Computed values

compound; case; method; remark; result
a-SiO2 (4.1 OH/nm²); "bis(ethylcyclopentadienyl)ruthenium adsorbed on a full inhibitor layer of (dimethylamino)dimethyl(3,3,3-trifluoropropyl)silane (bound by SiMe2(C2H4CF3)(NMe2) + H* → SiC5H10F3* + C2H7N; 2.1 per nm²), less one molecule per cell,, 1.45 nm² supercell"; r2SCAN+rVV10; "not checked against measurements; one patch of a glass that a learned potential made; the slab has a lower form"; ΔE_ads for the molecularly adsorbed state (negative = stable) -1.16 eV
clean (100)-oriented TiN surface; "Mo(CO)6 adsorbed on a full inhibitor layer of pyrrole (bound by pyrrole → C4H4N* + ½ H2; 3.9 per nm²), 1.78 nm² supercell"; r2SCAN+rVV10; the inhibitors move aside, over an unknown barrier; "shortest O–Ti distance between the molecule and the surface (O in the molecule, Ti in the surface) 2.26 Å; Δz of the precursor's Mo from the undisturbed layer's top heavy atom, positive above it 0.4 Å; sum of the Bader net atomic charges over the adsorbed molecule -0.11 e"
OH-covered m-HfO2(-111) (terminal hydroxyls: 2.3 nm⁻², bridging hydroxyls: 2.3 nm⁻²); "reaction O-[C3H9Si]* + Hf(NMe2)4 → O-Hf(NMe2)3* + [C3H9Si]NMe2 (Hf(NMe2)4 = tetrakis(dimethylamido)hafnium) at a full inhibitor layer of (dimethylamino)trimethylsilane (bound by SiMe3(NMe2) + H* → SiC3H9* + C2H7N; 3.1 per nm²), at a gas pressure of 10 Pa, in a 1.31 nm² simulation cell"; transition-state theory on ωB97M-V//r2SCAN+rVV10; "not checked against measurements; from a constrained structure, not a true saddle; the final products' energy is unknown; with estimated vibrations"; "log10 of the net turnover frequency in s⁻¹ at 150 °C, neglecting competing reactions -38.9; log10 of the net turnover frequency in s⁻¹ at 250 °C, neglecting competing reactions -33.1; log10 of the net turnover frequency in s⁻¹ at 350 °C, neglecting competing reactions -29.2"